First-principles data

| Compound | Space group | Theory | States at the Fermi level per eV per atom of its element (Pd 4d) | States at the Fermi level per eV per atom of its element (Au 5d) | States at the Fermi level per eV per atom of its element (Zn 3d) |
|---|---|---|---|---|---|
| Pd-Au-Zn compound PdAuZn<sub>2</sub> | P4/mmm | r2SCAN | 0.20 | 0.065 | 0.006 |